Computed values

crystal & space group & system & method & remark & result \\
\hline
RuAl(110) + 8.0 N/nm² (adsorbed on the bare surface) & - & removal of one surface atom as Ru(g), 1.00 nm² surface cell & RPBE//r2SCAN+rVV10 & not checked against measurements; an upper bound; r2SCAN+rVV10's magnetism here may be an artefact; this coverage is unstable against its neighbours, or a lower structure was missed & removal energy at the easiest site found, with any ligands taken from the surface 6.56 eV \\
SiC (carborundum) & F$\bar{4}$3m, No. 216 & under (111)[11$\bar{2}$] shear, all other stress components relaxed & r2SCAN & - & stiffness of the softest long-wavelength acoustic mode at a shear strain of 38.5% 20.3 GPa \\
amorphous In-Ga-Zn oxide (In:Ga:Zn = 2:2:1) & - & O atom (bonded to 2 In, 1 Ga and 1 Zn; 3.61 Å from the defect) at interstitial H (charge -1; as a hydroxyl; nearest metals Zn at 2.3 Å, Zn at 2.4 Å, Ga at 2.7 Å, Zn at 2.7 Å and Ga at 2.7 Å) & r2SCAN & such values missed their lab check; a learned potential made the glass; the structure isn't a minimum in HSE06; metals trap two of the electrons, and in HSE06 such forms are almost never as stable as charge +1 & ¹⁷O C_Q -1.84 MHz; EFG asymmetry parameter η 0.44 \\
gas-phase dissociation CoCp(CNMe)⁻ → Co(CNMe)⁻ + Cp & - & CNMe: methyl isocyanide & ωB97M-V//ωB97X-D3(BJ) & not checked against measurements; the double hybrid and the other functionals disagree; spin-contaminated; a ground state's spin is unsure & dissociation energy at 0 K 3.95 eV \\
gaseous TaHCp2 & - & - & PBE0-D3(BJ)//ωB97X-D3(BJ) & the singlet is spin-contaminated, so the true gap may be twice this; strong spin-orbit coupling is left out & singlet energy relative to the triplet 22.8 kJ/mol \\
amorphous TiO$_2$ with 4.1 OH/nm² & - & reaction O-H* + MoCp2H2 → O-MoH2(C5H5)* + CpH (MoCp2H2 = bis(cyclopentadienyl)dihydridomolybdenum), A = 1.46 nm², P = 10 Pa & transition-state theory on rev-vdW-DF2//r2SCAN+rVV10 & this method missed its lab check on sticking probabilities; a lower path may exist; one patch of a glass that a learned potential made; with estimated vibrations & log10 of net reaction events per site per second at 150 °C, disregarding competing reactions -5.1; log10 of net reaction events per site per second at 250 °C, disregarding competing reactions -4.2; log10 of net reaction events per site per second at 350 °C, disregarding competing reactions -3.8; log10 of net reaction events per site per second at 450 °C, disregarding competing reactions -3.5 \\
gas-phase EI fragmentation pathway IrO(OH) + e⁻ → [IrO]⁺ + OH + 2e⁻ & - & - & CCSD(T)//ωB97X-D3(BJ) & not checked against measurements; some of this molecule's thresholds have a large triples correction & thermochemical onset at 0 K 14.05 eV \\
m-hafnium(IV) oxide & - & Na at the Hf position (NaHf), net magnetization 2 μB (q = +1), 1 μB (q = 0) & DD-r2SCAN & the same atoms are lower as another defect & donor level (1+/0) above E$_v$ 1.07 eV; donor ionization energy (1+/0) 5.51 eV \\
glassy Ga$_2$O$_3$ & - & Ga atom (neighbours O at 1.85, 1.87 and 1.87 Å; nearest metal Ga at 2.66 Å; 1.19 Å from the defect) with the most spin in its sphere at an O vacancy holding one H (charge 0; as H on metal; the missing O was bonded to 3 Ga; nearest metals Ga at 1.2 Å, Ga at 1.8 Å, Ga at 2.5 Å, Ga at 3.1 Å and Ga at 3.2 Å) & LAK on r2SCAN geometries & not checked against measurements; a learned potential made the glass; the isotropic part lacks core polarization; this form is never the stable one in HSE06 & A$_{iso}$(⁶⁹Ga) 2398 MHz; ⁶⁹Ga hyperfine tensor eigenvalue closest to zero 2310 MHz; ⁶⁹Ga HFC tensor principal value of intermediate magnitude 2312 MHz; ⁶⁹Ga hyperfine tensor eigenvalue of greatest magnitude 2571 MHz \\
aqueous-phase reaction of two molecules of HF with the low-k SiCOH model cluster Si(CH$_3$)(OH)$_2$–OSiH$_3$ that breaks the Si–O bond & - & microsolvated by 3 additional H2O, c(preassociated etchant) = 1 mol/L, associative path & LC-ωPBE-D3(BJ)/SMD//B3LYP-D4 & this method missed its lab check; in ωB97M-V/SMD it lies below a neighboring minimum, so is no barrier from that side & Gibbs free energy of TS3 (Si-O bond cleavage) relative to the separated reactants at 25 °C 52.0 kJ/mol \\
hydroxylated m-ZrO$_2$($\bar{1}$11) with 4.5 bridging OH/nm² & - & reaction O-H* + Ru(EtCp)2 → O-Ru(EtCp)* + EtCpH (Ru(EtCp)2 = bis(ethylcyclopentadienyl)ruthenium) at a full inhibitor layer of (dimethylamino)trimethylsilane (bound by SiMe3(NMe2) + H* → SiC3H9* + C2H7N; 3.0 per nm²), less one molecule per cell,, A = 1.33 nm², P = 10 Pa & transition-state theory on optB88-vdW//r2SCAN+rVV10 & not checked against measurements; with estimated vibrations & activation energy of the reaction from the adsorbed state, from the local Arrhenius slope at 250 °C 2.92 eV; base-10 logarithm of the unimolecular rate constant from the adsorbed state in s⁻¹ at 250 °C -15.7; log k$_b$ (base 10, backward reaction, s⁻¹) at 250 °C 6.8; log10 γ (γ = reaction probability per collision) at 250 °C -23.5 \\
electron-impact dissociative attachment of HfF$_2$ gas forming HfF and F⁻ & - & - & r2SCAN-D4//ωB97X-D3(BJ) & not checked against measurements; the spin-orbit correction may lower a closed shell slightly too much & thermochemical onset at 0 K 3.57 eV \\
clean AlN(10$\bar{1}$0) & - & C atom (bonded to 3 H and Ga; one of 2 alike) of intact adsorbed GaMe3, 1.08 nm⁻² coverage & PBEsol ΔSCF on r2SCAN+rVV10 geometries & not checked against measurements; partly dissociated, with a bond stretched by over 18%; at best metastable, as a reacted form is lower & ΔE$_B$(C 1s) relative to gas-phase TMGa (C bound to 3 H and Ga) -1.18 eV \\
the reaction AlHCl* → AlCl* + H* on Al-terminated Al3Ti(110) & - & - & r2SCAN+rVV10//rev-vdW-DF2 & this method puts whole depositions too far uphill & ΔE$_r$ (each adsorbed species calculated separately) 0.07 eV \\
amorphous SiO$_2$ with 4.1 OH/nm² & - & reaction [C5H9O2]* + Hf(NMe2)4 → NMe2* + [C5H9O2]Hf(NMe2)3 (Hf(NMe2)4 = tetrakis(dimethylamido)hafnium) at a full inhibitor layer of pivalic acid (bound by tBuCOOH + OH* → C5H9O2* + H2O; 2.8 per nm²), A = 1.45 nm², P = 10 Pa & transition-state theory on optB88-vdW//r2SCAN+rVV10 & not checked against measurements; an unconfirmed saddle; one patch of a glass that a learned potential made; the slab has a lower form; with estimated vibrations & log10 of net reaction events per site per second at 150 °C, disregarding competing reactions -16.6; log10 of net reaction events per site per second at 250 °C, disregarding competing reactions -14.9; log10 of net reaction events per site per second at 350 °C, disregarding competing reactions -13.7 \\
tetragonal (P42/nmc) Hf0.5Zr0.5O2 with Ce on 6.25% of the cation sites & - & clamped to the polar phase's (111) plane at -1% biaxial strain, in its own lowest orientation, one quasi-random Hf15Zr15Ce2O64 cell & LDA & the same calculation in r2SCAN+rVV10 missed its lab check & energy difference from the polar Pca2_1 film, E − E$_{film}$(Pca2_1) 20.2 meV per formula unit \\
gas-phase reaction ZnMe(vinyl) → ZnHMe + C2H2 & - & - & CCSD(T)//PBE0-D3(BJ) & not checked against measurements & ΔH$_{rxn}$ at 298 K 162.0 kJ/mol \\
gas-phase reaction Si(CH3)3(NHSi(CH3)3) + Si(NH2)(OSiH3)3 → Si(CH3)3(NHSi(OSiH3)3) + Si(CH3)3(NH2) & - & second reactant: a molecular model of an amino group on oxide; surface modeled: silicon oxynitride & ωB97M-V//ωB97X-D3(BJ) & not checked against measurements & enthalpy of the singlet transition state relative to the separated reactants at 298 K 127.4 kJ/mol \\
bare Ru(0001) & - & reaction Hf(MeCp)2Me(OMe) → C14H19HfO* + H* (by C-H scission; Hf(MeCp)2Me(OMe) = methoxo(methyl)bis(methylcyclopentadienyl)hafnium) at a full inhibitor layer of trimethoxy(propyl)silane (bound by Si(nPr)(OMe)3 → SiC6H15O3* + ½ H2; 1.9 per nm²), 1.57 nm² cell, gas at 10 Pa & transition-state theory on r2SCAN+rVV10 & not checked against measurements; with estimated vibrations & activation energy of the reaction from the adsorbed state, from the local Arrhenius slope at 250 °C 1.91 eV; log10(ν / s⁻¹) of the reaction out of the adsorbed state at 250 °C 10.5; base-10 logarithm of the unimolecular rate constant from the adsorbed state in s⁻¹ at 250 °C -7.9; log10 γ (γ = reaction probability per collision) at 250 °C -20.0 \\
nitrogen substituted on the oxygen site at the 180° domain wall on (110) in ferroelectric Pca2_1 HfO$_2$ & - & with the tetragonal pattern reversed and the polar layers in register, charge -1, defect at (0.25, 0.75, 0.25) of the non-polar parent's cell, 3-fold O site, one defect per 73 Å² of wall, wall moving with oxygen crossing the cation plane & r2SCAN+rVV10 & not checked against measurements; depends on the cell's width; uncorrected for its images' field, which can attract the wall & energy barrier for the domain wall to step through the defect in the easier direction 0.236 eV; activation energy for the domain wall to step through the defect (harder direction) 0.317 eV; ΔE$_{barrier}$ for the DW to pass the defect, overall, easier direction 0.340 eV; overall energy barrier for the domain wall to pass the defect, harder direction 0.341 eV \\
thermal ALD of CuAl2 on Al-terminated θ-CuAl2(001) from [CuI]3, then AlCl3, then H2 & - & doses: 10 Pa for 2 s then 100 Pa for 10 s then 100 Pa for 10 s, with 5 s purges & a mean-field microkinetic model on optB88-vdW//rev-vdW-DF2 (worse than guessing on published processes) & this model missed its lab check; growth from the precursor alone may be false; saturation is unsure, as dense layers rebuild the surface; unlimited, CVD-like growth from an endless supply of gas, off the film's composition & net per-cycle Al growth at 200 °C 0.00 atoms/nm²; net per-cycle Cu growth at 200 °C 14 atoms/nm²; net per-cycle Al growth at 300 °C 0.00 atoms/nm²; net per-cycle Cu growth at 300 °C 560 atoms/nm²; net per-cycle Al growth at 400 °C 0.00 atoms/nm²; net per-cycle Cu growth at 400 °C 7700 atoms/nm² \\
gas-phase reaction AlH2Cl → AlHCl + H & - & - & CCSD(T)//PBE0-D3(BJ) & not checked against measurements & Δ$_r$H(298 K) 352.9 kJ/mol \\
Sn single atom + V_Se(top) in free-standing 1H-WSe$_2$ monolayer & - & - & r2SCAN+rVV10 & this method missed its lab check & binding strength at the deepest site, measured from the isolated atom (positive if bound) 3.22 eV; saddle-point energy for permeation relative to the free atom 3.14 eV; lowest-energy-site energy with respect to bulk tin 0.17 eV; relative energy of the pass-through transition state (zero: Sn atom in its bulk) 6.53 eV; energy relative to an adatom on the pristine sheet at its deepest site -2.24 eV; E$_{TS}$ for penetration vs. adatom on the pristine sheet 4.12 eV \\
L21 ScPd$_2$Ga & - & at the r2SCAN equilibrium geometry & LAK & the lattice has imaginary phonons at 295 K in one or more functionals & average Fermi velocity 6.78 ×10⁵ m/s \\